* NbV3O8 (space group Amm2): r²SCAN+U bulk modulus 201 GPa
* NbSnO₄ (space group Cm, #8): r²SCAN bulk modulus 157 GPa